Calculated properties

Q: What does BLYP give for the (010) surface plane of KCO2H (space group Cmcm) (thickness t = 10.2 Å) (remark: doubtful: it includes the strain energy of another functional's geometry)?
A: The surface energy is 0.21 J/m².

Task: estimate the PET-OMat-S (machine-learned potential) result for the (110) surface plane of GaGe2Sb (space group I-42d) (thickness t = 6.3 Å).
Answer: surface energy 0.55 J/m²